DFT results

HSE06 run on C4MoTi3 (space group C2/m), (010)-oriented surface, 4.6 Å thick finished: density of states within about 0.2 eV of the Fermi level = 0.312 states/eV per atom
rVV10 run on AsGa3In4P6 (space group R3m), silicon substituting for phosphorus (Si_P) (site 1 of 6), site fraction 1/18 (remark: doubtful: it includes the strain energy of another functional's geometry) finished: substitution energy = 1.18 eV
PET-OMAD-S (machine-learned potential) run on La2YP2 (space group P4/mbm) finished: volume = 24.6 Å³/atom
PBEsol run on Pd3Pt3W2 (space group C222) finished: volume = 14.8 Å³/atom
r2SCAN+SOC run on BiCuSnTe3 (space group P21/m), (010)-oriented surface, 8.5 Å thick (remark: doubtful: it includes the strain energy of another functional's geometry) finished: surface energy = 0.22 J/m2
r2SCAN run on Ge4NiPtZr2 (space group Pm), neutral nickel-on-germanium antisite (Ni_Ge) (next to 3 Ge, 2 Ni, 1 Pt and 3 Zr), supercell size: 32 atoms, reference: pure elements (remark: doubtful: it includes the strain energy of another functional's geometry) finished: defect formation energy = 0.55 eV
revTPSS run on antifluorite CMg2, palladium substituting for magnesium (Pd_Mg), x_Pd = 6.25% (remark: doubtful) finished: net spin moment of the cell = 0.249 μB, largest spin moment on one atom = 0.055 μB
PBEsol run on Pb3Se2Te (space group P-3m1), neutral missing tellurium atom (v_Te), supercell size: 24 atoms, reference: pure elements finished: defect formation energy = 1.99 eV
GW (G0W0@r2SCAN) run on O8Sn7Zn (space group Amm2), neutral missing tin atom (v_Sn) (site 1 of 5), periodic cell with 32 atoms finished: theoretical widest gap near the Fermi level = 0.950 eV
r2SCAN run on FeSc4Te (space group C2/c), (010)-oriented surface, 12.1 Å thick finished: theoretical band gap = 0.00 eV
PBEsol run on Cr3N8Ti5 (space group P4mm) finished: energy of formation = -1.40 eV/atom
HISS run on CCdN2 (space group R-3m) finished: theoretical band gap = 4.26 eV